First-principles data

K2HfBr6 (space group C2/m, No. 12) by r²SCAN -> mean distance from the K site to its 5 nearest neighbours 3.421 Å